Simulation summary

formula, case, theory, remark, result
α-Al2O3(0001) following HF adsorption on the bare surface to θ = 7.3 nm⁻², surface unit cell of 1.37 nm², r2SCAN+rVV10, "a rebuilt layer, which a real surface needn't reach", mean QTAIM (Bader) atomic charge of added F bonded to 1 Al -0.88 e; mean length of the F-Al bonds formed by added F with Al coordination number 1 1.692 Å
Cu(100) + 7.9 I/nm² (adsorbed on the bare surface), surface unit cell of 1.01 nm², r2SCAN+rVV10, "a rebuilt layer, which a real surface needn't reach", mean QTAIM (Bader) atomic charge of added I bonded to 2 Cu -0.34 e; mean length of the I-Cu bonds formed by added I with Cu coordination number 2 2.623 Å